First-principles data

[VASP (PBEsol with hybrid band edges)] 4H-SiC grown at T = 2200 °C with anion share 1 and doped with Al to 10^20.55 cm^-3: decimal logarithm of the hole number density per cubic centimetre = 18.27, log10(compensating charge concentration [cm^-3]) = 18.72, solute supersaturation Δμ = 0.157 eV